clean silicon (001) surface with a 2×1 reconstruction, reaction GeH4(g) → GeH3* + H* (dissociative adsorption) at facing atoms of two dimer rows (bare Si and bare Si), 2.36 nm² cell by transition-state theory on r2SCAN+rVV10 (remark: this method missed its lab check on barriers; a state with two lone dangling bonds may have a lower, spin-polarized form) => log10 of the reaction rate per free site in s⁻¹ from the gas at 1 Torr and 800 °C 4.3, log10 of the reaction rate per free site in s⁻¹ from the gas at 1 Torr and 1000 °C 4.1